First-principles data

AlGaSrBa (Amm2, no. 38); r2SCAN; 3p-projected electron count per Al site in the occupied bands: 2.8; centroid of the occupied Al 3p PDOS (E$_F$ = 0): -1.51 eV